BiCoGeO₅ (C2/c) by r2SCAN+U+rVV10 → largest local moment 2.89 μB, saturation magnetization 0.00 T, E(lowest non-FM order) − E(FM) -166 meV per magnetic atom
Ag₂ScCl₇ (C2/m) by r2SCAN+rVV10 → largest local moment 0.37 μB, saturation magnetization 0.00 T, E(lowest non-FM order) − E(FM) -14 meV per magnetic atom